cubic Cs2AgBiBr6 (Fm-3m), -2.4% (001) biaxial strain
functional: PET-MAD-S 1.6 (machine-learned potential)
energy difference ΔE with respect to the unstrained lattice: 6.437 meV/atom
mean in-plane normal stress in the tension-positive convention: -1.287 GPa

orthorhombic Na2AgCuO4 (Amm2), +1% (100) biaxial strain
functional: DFT-PBE
energy difference ΔE with respect to the unstrained lattice: 0.546 meV/atom
mean in-plane normal stress in the tension-positive convention: 0.836 GPa

defect chalcopyrite CdAl2S4 (I-4), +2.4% biaxial strain in the (110) plane
functional: DFT-PBEsol
energy difference ΔE with respect to the unstrained lattice: 6.155 meV/atom
mean in-plane normal stress in the tension-positive convention: 1.939 GPa

trigonal PbIrPAs (P3m1), -1% (0001) biaxial strain
functional: PET-OMat-S (machine-learned potential)
energy difference ΔE with respect to the unstrained lattice: 0.742 meV/atom
mean in-plane normal stress in the tension-positive convention: -0.481 GPa